Simulation summary

| Compound | Space group | Method | Result |
|---|---|---|---|
| Ca2MnPt4Ga3 | P-4m2, no. 115 | r2SCAN meta-GGA | ω_p 2.70 eV; √⟨v_F²⟩ 3.84 ×10⁵ m/s; resistivity–mean free path product (ρλ) 27.7 ×10⁻¹⁶ Ω m²; plasma frequency along the direction where it is lowest 2.37 eV; highest plasma frequency ω_p in any direction 2.86 eV; resistivity–mean free path product along the best axis 24.9 ×10⁻¹⁶ Ω m² |
| Sr6S5 | C2/m | r²SCAN+rVV10 | rigidity modulus 30.4 GPa; elastic modulus 74.4 GPa; Poisson's ratio 0.22; mass per unit volume 3.49 g/cm3; K 45.0 GPa; elastic anisotropy (universal index) 0.26 |